First-principles data

formula; symmetry; case; theory; result
NbLuBa2O6; C2/m; -; r2SCAN; formation energy per atom -3.41 eV atom⁻¹
Hg4OF6; P6_3mc; -; r2SCAN; formation energy per atom -1.40 eV atom⁻¹
Ca2FeN2; I4/mmm; -; r2SCAN; formation energy per atom -0.78 eV atom⁻¹
TlAlI4; Pmn21; -; HSEsol; magnetic moment per atom 0.00 μB/atom
Li2Sn3O7; C2/m; -; mBJ; calculated E_g^dir − E_g (mBJ) 0.03 eV
W2K2O7; I4/mmm; -; r2SCAN; "density 5.89 g/cm^3; decomposition energy (negative if stable) 110 meV/atom; cohesive energy of the solid 5.70 eV atom⁻¹"
MnLi4OCl4; P-3m1; -; r2SCAN; formation energy per atom -1.95 eV atom⁻¹
tetragonal spinel Mn2MgO4; -; -; r2SCAN+U; "density 4.30 g/cm^3; decomposition energy (negative if stable) -8 meV/atom"
H3IO2; P-1; -; r2SCAN+D4; "min. optical phonon freq. (Γ point) 32 cm^-1; highest phonon frequency at Γ with the non-analytical term correction 3710 cm^-1"
K3Sb4As3; P-3; -; PBE; magnetic moment per atom 0.00 μB/atom
CsCr2F7; Cmcm; -; r2SCAN+rVV10; "largest atomic magnetic moment 2.37 μB; magnetic polarization J 0.00 T; energetic preference for ferromagnetism over the lowest-lying alternative ordering -27 meV per magnetic atom"
KNi2Te2; I4/mmm; no spin; r2SCAN+rVV10; volume 23.3 Å³ per atom
FeNiF6; P2_1/c; -; r2SCAN; calculated minimum direct band gap 1.06 eV
GdI2Br; C2/m; -; r2SCAN+rVV10; volume 41.4 Å³ per atom
HgAu2S2; P21; -; r2SCAN+rVV10; calculated VBM–CBM gap 1.40 eV
Ag2PdCl4; P21/c; -; r2SCAN+rVV10; magnetic moment per atom 0.00 μB/atom
BaPb2TeO6; R-3; -; DD-r2SCANH with spin-orbit coupling; DD-r2SCANH minimum direct gap minus fundamental gap 0.21 eV
ZrHfO; P3m1; -; r2SCAN; "density 10.12 g/cm^3; decomposition energy (negative if stable) 73 meV/atom; N(E_F) 0.25 per eV per atom"
CeZnPO; R-3m; -; r2SCAN; "largest atomic magnetic moment 0.90 μB; magnetic polarization J 0.00 T; energetic preference for ferromagnetism over the lowest-lying alternative ordering -4 meV per magnetic atom"
Rb2PtSe2; Immm; -; HSE06; calculated VBM–CBM gap 2.04 eV
Sm3Tl5; Cmcm; -; r2SCAN; "density 11.05 g/cm^3; decomposition energy (negative if stable) -28 meV/atom; N(E_F) 0.46 per eV per atom"
Cs2Se; Fm-3m; -; rev-vdW-DF2; formation energy per atom -1.13 eV atom⁻¹
PdBa2H4; Pnma; -; r2SCAN; r2SCAN high-frequency relative permittivity 6.59
Ca5As2Te; I4/mcm; -; PBE; "density 3.44 g/cm^3; cohesive energy of the solid 3.36 eV atom⁻¹; N(E_F) 0.21 per eV per atom"
antifluorite PdK2Cl6; -; -; HSE06; calculated VBM–CBM gap 2.25 eV
ReSi; Pm-3m; -; PBE; magnetic moment per atom 0.00 μB/atom
BaReO3; Pm-3m; -; r2SCAN; "largest atomic magnetic moment 1.21 μB; magnetic polarization J 0.00 T; energetic preference for ferromagnetism over the lowest-lying alternative ordering -418 meV per magnetic atom"
CeYSc2O6; Pmn21; -; r2SCAN+U; calculated minimum direct band gap 1.93 eV
TaNi2; Fddd; -; PBE; formation energy per atom -0.27 eV atom⁻¹
TaSeS; P-3m1; -; r2SCAN+rVV10; volume 20.9 Å³ per atom
wurtzite ZnSe; P6_3mc; -; the Wannier-Mott model (on r2SCAN's masses and permittivity); calculated E_b of the optical-gap exciton 0.03 eV
MnBaO2; Cmcm; -; r2SCAN; volume 16.8 Å³ per atom